Formula	Symmetry	System	Functional	Remark	Result
In₂AlAsSb₂	P3m1, No. 156	+3% biaxial strain in the (0001) plane	PBEsol	doubtful: the gap is so narrow that the bands may be crossed or inverted	calculated band gap 0.0 eV
BaSrCrBiS6	F-43m	-	LDA+U	-	D(E) averaged from about 0.2 eV below to about 0.2 eV above EF 0.827 states/eV per atom; degree of spin polarisation around EF 1.96 %; maximum site-projected spin moment 2.969 μB